Calculated properties

Calculations on As on Zr's site in Pb2ZrTiO6 (R3m) with HSE06 yield a distance from the As atom to its nearest neighbour, O (charge +1) of 1.78 Å, a displacement of the As atom from the lattice site (charge +1) of 0.26 Å, a distance from the As atom to its nearest neighbour, O (charge -1) of 1.79 Å and a displacement of the As atom from the lattice site (charge -1) of 0.33 Å.

Calculations on an As substitutional on O in ferroelectric orthorhombic HfO<sub>2</sub> (on the 4a site with 3 Hf + 1 O neighbours at a mean 2.21 Å) with DD-RSH-CAM yield a distance from the As atom to its nearest neighbour, O (charge +5) of 1.76 Å, a displacement of the As atom from the lattice site (charge +5) of 1.31 Å, a distance from the As atom to its nearest neighbour, O (charge +3) of 1.80 Å, a displacement of the As atom from the lattice site (charge +3) of 1.01 Å, a distance from the As atom to its nearest neighbour, O (charge +1) of 1.93 Å and a displacement of the As atom from the lattice site (charge +1) of 0.18 Å.

With HSE06, we obtain for an As interstitial in rhombohedral ZnInGaO<sub>4</sub> (zinc indium gallium oxide) (R3m) (remark: this charge state isn't settled) a distance from the As atom to its nearest neighbour, O (charge +3) of 1.80 Å and a distance from the As atom to its nearest neighbour, O (charge +1) of 1.82 Å.

With r2SCAN, we obtain for an As substitutional on O in B-Ta<sub>2</sub>O<sub>5</sub> (on the 8f site with 2 Ta neighbours at a mean 1.92 Å) a distance from the As atom to its nearest neighbour, O (charge +5) of 1.70 Å, a displacement of the As atom from the lattice site (charge +5) of 1.41 Å, a distance from the As atom to its nearest neighbour, O (charge +3) of 1.79 Å, a displacement of the As atom from the lattice site (charge +3) of 1.23 Å, a distance from the As atom to its nearest neighbour, Ta (charge -1) of 2.33 Å and a displacement of the As atom from the lattice site (charge -1) of 0.87 Å.

With HSE06, we obtain for an As substitutional on O in α-quartz GeO<sub>2</sub> a distance from the As atom to its nearest neighbour, O (charge +5) of 1.88 Å, a displacement of the As atom from the lattice site (charge +5) of 1.80 Å, a distance from the As atom to its nearest neighbour, O (charge +4) of 1.88 Å, a displacement of the As atom from the lattice site (charge +4) of 1.86 Å, a distance from the As atom to its nearest neighbour, O (charge +3) of 1.71 Å and a displacement of the As atom from the lattice site (charge +3) of 1.72 Å.

Calculations on an As interstitial in monoclinic ZrO<sub>2</sub> (P2<sub>1</sub>/c) with HSE06 yield a distance from the As atom to its nearest neighbour, O (charge +5) of 1.75 Å, a distance from the As atom to its nearest neighbour, O (charge +3) of 1.73 Å, a distance from the As atom to its nearest neighbour, O (charge +1) of 2.06 Å, a distance from the As atom to its nearest neighbour, O (charge -1) of 1.89 Å and a distance from the As atom to its nearest neighbour, Zr (charge -3) of 2.51 Å.